{"compound": "Hf4MoPd", "space_group": "P4/mmm", "system": "Ta_Hf (next to 9 Hf, 1 Mo and 4 Pd), 1 in 16", "method": "r2SCAN+SOC", "density of states within about 0.4 eV of the Fermi level [states/eV per atom]": 1.085}